Calculated properties

| Crystal | Case | Theory | Remark | Result |
|---|---|---|---|---|
| AlH(CH3)2 adsorbed on Al/Ni-terminated NiAl(110) precovered with 2.4 acac per nm² | 1.64 nm² cell, acac: acetylacetonate | optB88-vdW//rev-vdW-DF2 | the same calculation in rev-vdW-DF2 missed its lab check on clean surfaces; an adsorbed state may be short-lived; the clean surface's cell may differ in width | change in adsorption energy from the clean surface (positive if weaker) 0.08 eV |
| gaseous SnCl2(OH) | name: dichloro(hydroxo)tin | binary-encounter-Bethe (BEB) theory on G0W0 levels//ωB97X-D3(BJ) | this method missed its lab check | peak total electron-impact ionization cross section 12.4 Å² |
| bixbyite In₂O₃ | point defect Os_In, In site type: 6 × O at mean 2.19 Å, spin polarization 2 μB at q = +3 and 3 μB at q = +2, metastable minimum used for q = +2 | HSE06 | - | mass-weighted displacement ΔQ between the charge states (+3/+2) 2.51 amu^½ Å; largest displacement of an atom between the charge states (+3/+2) 0.15 Å |
| Ga dangling bond (backed by three N) with the Ga replaced by Mg, near the interface of Si₃N₄ on the polar faces of Al₀.₂₅Ga₀.₇₅N | cation-polar (0001) Al₀.₂₅Ga₀.₇₅N/Si₃N₄ interface #1, site 0.6 Å into Al₀.₂₅Ga₀.₇₅N | HSE06 | one site in one model; this method missed its lab check | isotropic Si-29 hyperfine coupling of the atom with the most spin (charge state -1) -678.3 MHz |
| sphalerite-type CdTe | point defect Zr_Cd, total magnetic moment 0 μB for q = +2 and 1 μB for q = +1 | r2SCAN | this method missed its lab check | transition level above valence band (+2/+1) 0.72 eV; transition level below conduction band (+2/+1) 0.45 eV |
| otherwise bare Ge(001)-(2×1) | reaction AsHC(CH3)3* → AsH* + H* + CH2C(CH3)2(g) (β-hydride elimination; the group's β H atom goes to a surface Ge atom that is two bonds from its site) at the two atoms of one dimer (Ge-AsHC(CH3)3 and Ge-H), surface cell area 2.56 nm² | r2SCAN+rVV10 | - | zero-point correction to the activation barrier -0.18 eV; zero-point correction to the reaction energy (to the separated products) -0.19 eV |
| (101̄0) facet of LaCl₃ | ligand transfer Cl* + Al(CH3)3 → CH3* + AlCl(CH3)2, which hands CH3 to a top La atom (originally bonded to 8 Cl), surface unit cell of 1.96 nm² | r2SCAN+rVV10 | - | length of the new C-La bond in the product 2.77 Å |
| PtF6 adsorbed on Si-terminated PtSi(011) (axes b < a < c) precovered with 3.8 N(CH3)2 per nm² | 1.58 nm² surface supercell | rev-vdW-DF2 | this method missed its lab check on clean surfaces; includes a transfer of charge that depends on the cell, and is probably overstated; an adsorbed state may be short-lived; only a state on top of the layer, and a chemisorbed one may have been missed | adsorption energy (negative if bound) -3.67 eV |
| wurtzite AlN | point defect Ca_Al, charge +1, spin 1, about Cs symmetry, nucleus: Al with 4 N at 1.87 to 1.90 Å, 4.54 Å from the atom with the most spin, mean of 2 alike | DD-PBE0 on HSE06 geometries | - | quadrupole coupling eQVzz/h of ²⁷Al -2.50 MHz; net spin on the atom (in its Voronoi cell) 0.005 electrons |
| reaction of H₃PO₄ with Se(GeH₃)(GeH₂OH) in water to give P(O)(OH)₂(OGeH₂OH) and SeH(GeH₃) | purely implicit solvation in pure water, undissociated molecules at 1 M | ωB97M-V/C-PCM//B3LYP-D4 | checked against only a few measurements | Gibbs energy of reaction at 25 °C 12.7 kJ/mol |
| pristine InAs(110) | surface As atom (bonded to 3 In, and to Hf of the adsorbate; 0.4 Å below the adsorbate-free surface's top heavy atom) beside the adsorbed product of the step HfCl4 → HfCl3* + Cl*, adsorbate coverage of 0.64 per nm² | HSE06 ΔSCF on r2SCAN+rVV10 geometries | its lab check passed, but had no case like this; its calibration, in a metal, may not carry over; the product may have lower forms | core-level As 3d5/2 binding energy (from the vacuum level of the adsorbate-free surface, calibrated to one measured line) 45.66 eV |
| polar orthorhombic (Pca21) Hf0.5Zr0.5O2 with Ba on 3.12% of the cation sites and compensating vacancies on 1.56% of the O sites | (001) film at 0% biaxial strain, one quasi-random Zr16Hf15BaO63 cell, uniform polarization reversal through the tetragonal structure | LDA | the same calculation in r2SCAN+rVV10 missed its lab check; the tetragonal structure is no minimum here, so the path may pass by others; real films switch at far lower fields | intrinsic coercive field from the path's steepest slope (forward) 12.0 MV/cm; intrinsic coercive field from the path's steepest slope (backward) 5.4 MV/cm |